First-principles data

WC predicts that Ge6Si9Sb [C2/m] (far pair) (remark: doubtful: it includes the strain energy of another functional's geometry) has a binding energy Eb of the defect pair (negative for attraction) of 0.074 eV.
PET-OMat-S (machine-learned potential) predicts that Rh15Ir2Pt19 [Cm] (close pair) has a binding energy Eb of the defect pair (negative for attraction) of -0.096 eV.
DFT (LDA) predicts that Ba2Sr2Ge2AsSe7 [P1] (mid pair) (remark: doubtful: it includes the strain energy of another functional's geometry) has a binding energy Eb of the defect pair (negative for attraction) of -1.013 eV.
MACE-MPA-0 (machine-learned potential) predicts that ZnTa2SO5 [Amm2] (dopants close together) has a binding energy Eb of the defect pair (negative for attraction) of -0.858 eV.
DFT (LDA) gives Rb6Zn3PTe5 [P-1] (dopants close together) (remark: doubtful: it includes the strain energy of another functional's geometry) a binding energy Eb of the defect pair (negative for attraction) of -0.650 eV.
r²SCAN+D3(BJ) gives Al2In13Ga9Se24 [P31m] (mid pair) a binding energy Eb of the defect pair (negative for attraction) of 0.157 eV.
DFT-HSE06 predicts that Ta4GeS7 [Cm] (dopants close together) (remark: doubtful: it includes the strain energy of another functional's geometry) has a binding energy Eb of the defect pair (negative for attraction) of -1.653 eV.
DFT (LDA) predicts that Se18S8I [C2] (mid pair) (remark: doubtful: it includes the strain energy of another functional's geometry) has a binding energy Eb of the defect pair (negative for attraction) of -0.325 eV.